compound & symmetry & system & functional & remark & result & measured \\
\hline
R8 germanium & - & - & GGA-PBE & - & lattice constant a 10.01 Å; lattice constant c 5.971 Å; density 5.581 g/cm³; mean distance to the nearest neighbour 2.511 Å; shortest distance between two atoms other than H 2.506 Å & Ge (diamond, Fd-3m): density 5.36 g/cm³ (293 K) \\
monoclinic GeSi$_{4}$C & Cm, No. 8 & (010) surface plane, film 5.4 angstroms in thickness & GGA-PBE & - & electron affinity 4.9 eV & - \\
Si7C & P-43m & neutral Si vacancy (next to 1 C), 32-atom cell & GFN1-xTB (tight binding) & - & density of states within about 0.4 eV of the Fermi level 0.348 states/eV per atom & - \\
TaNbC2 & P-6m2 & - & RPBE & doubtful: it includes the strain energy of another functional's geometry & formation energy -0.2 eV per atom & - \\
sinoite (disilicon dinitride oxide) & - & P dopant on an O site, substitution level 1/6 & GGA-PBEsol & - & lattice constant a 9.152 Å; lattice constant b 5.504 Å; lattice constant c 4.860 Å; mean distance from the doped site to its 2 nearest neighbours 2.188 Å; change in volume per atom 1.988 % & - \\
WZ aluminum arsenide & - & (10$\bar{1}$0) surface plane, film 3.5 angstroms in thickness & PET-MAD-S 1.6 (machine-learned potential) & - & surface energy 0.6 J/m² & - \\
monoclinic Mg$_{4}$Ni$_{3}$ & C2/m, No. 12 & (110) surface plane, film 11.4 angstroms in thickness & AM05 & - & density of states within about 0.2 eV of the Fermi level 0.676 states/eV per atom & - \\
tetragonal Ca$_{4}$AsSbO & I4mm, No. 107 & - & GGA-PBE & doubtful: it includes the strain energy of another functional's geometry & formation energy -1.7 eV per atom & - \\